DFT results

| Compound | Symmetry | System | Functional | Remark | Substitution energy [eV] |
|---|---|---|---|---|---|
| Cd<sub>3</sub>Hg<sub>3</sub>Se<sub>2</sub>Te<sub>4</sub> | #156 | In<sub>Cd</sub> defect (next to 3 Se and 1 Te), 1 in 9 | PBEsol | - | 0.61 |
| Ti2SiGe | Pmmm | Al substituting for Ge, under -1.2% of biaxial strain in the (100) plane (on the ordered crystal's own axes), 1 in 8 | r²SCAN+D3(BJ) | - | 0.11 |
| 3C-elemental silver | - | Au<sub>Ag</sub> defect, 1 in 27 | PBEsol | - | -0.19 |
| TiNiSi2 | P4/mmm | Zr substituting for Ti, 1 in 8 | PET-OMat-S (machine-learned potential) | - | 0.22 |
| TiSi | Cmmm | Sb substituting for Si, 1 in 16 | r2SCAN | - | 0.95 |
| MgSnO<sub>2</sub> | #6 | Ga<sub>Mg</sub> defect (site 2 of 3), 1 in 6 | PET-OMat-S+D3(BJ) (machine-learned potential) | doubtful: it relaxed to a cell whose proportions differ from the given one's by over 8% | 2.75 |
| Mg<sub>3</sub>CTe | #221 | Bi<sub>Te</sub> defect, 1 in 8 | PBEsol | - | 1.56 |
| In<sub>3</sub>GaN<sub>4</sub> | #156 | O<sub>N</sub> defect (site 2 of 4), 1 in 16 | PBEsol | - | -2.27 |
| TaW | #10 | Nb<sub>Ta</sub> defect (next to 2 Ta and 6 W), 1 in 16 | r2SCAN | - | 0.06 |
| CdZrN<sub>2</sub> | #166 | O<sub>N</sub> defect, 1 in 14 | r2SCAN | doubtful: it includes the strain energy of another functional's geometry | -2.02 |
| Pb<sub>3</sub>ZrTi<sub>2</sub>O<sub>9</sub> | #99 | F<sub>O</sub> defect (site 6 of 6), 1 in 18 | LDA | doubtful: it includes the strain energy of another functional's geometry | -0.65 |
| diamond-cubic germanium | #227 | P<sub>Ge</sub> defect, 1 in 32 | LDA | - | 0.62 |
| Mo<sub>2</sub>Se<sub>3</sub>Te | #156 | Sb<sub>Mo</sub> defect (next to 3 Se and 3 Te), 1 in 8 | PET-OMat-S+D3(BJ) (machine-learned potential) | - | 3.68 |
| Al3PSb2 | Cm | As substituting for P, 1 in 5 | revPBE+D3(BJ) | - | 0.29 |
| CdSc<sub>2</sub>O<sub>4</sub> | #160 | In<sub>Cd</sub> defect (4-fold site), 1 in 4 | PET-OMAD-S+D3(BJ) (machine-learned potential) | - | 0.17 |
| Ga<sub>5</sub>Al<sub>2</sub>Sb<sub>7</sub> | #44 | Si<sub>Ga</sub> defect (site 1 of 3), 1 in 10 | LDA | doubtful: it includes the strain energy of another functional's geometry | 1.22 |
| SnGe | F-43m | Ga substituting for Sn, 1 in 16 | LDA | doubtful: it includes the strain energy of another functional's geometry | -0.05 |
| MoAl<sub>5</sub> | #182 | Cd<sub>Al</sub> defect (site 2 of 3), 1 in 30 | SCAN | doubtful: it includes the strain energy of another functional's geometry | 1.36 |
| Cd<sub>2</sub>HgZn<sub>2</sub>S<sub>5</sub> | #160 | Cu<sub>Zn</sub> defect (site 2 of 2), 1 in 8 | r²SCAN+D3(BJ) | doubtful: it includes the strain energy of another functional's geometry | 1.96 |
| InGaO<sub>3</sub> | #155 | F<sub>O</sub> defect (next to 2 Ga), 1 in 24 | PBE+D4 | doubtful: it includes the strain energy of another functional's geometry | 0.15 |
| PtTe | R-3m | Ga substituting for Pt, 1 in 14 | PBE | doubtful: it includes the strain energy of another functional's geometry | 0.43 |
| In<sub>7</sub>GaAs<sub>8</sub> | #25 | Se<sub>As</sub> defect (site 5 of 6), 1 in 16 | MACE-MPA-0+D3(BJ) (machine-learned potential) | - | -0.15 |
| MgCdZnO<sub>3</sub> | #156 | N<sub>O</sub> defect (next to 3 Cd and 3 Zn), 1 in 12 | PBEsol | - | 4.36 |
| HfSSe | #156 | Bi<sub>S</sub> defect, under +1.5% of biaxial strain in the (0001) plane, 1 in 9 | PBE+D3(BJ) | - | 3.38 |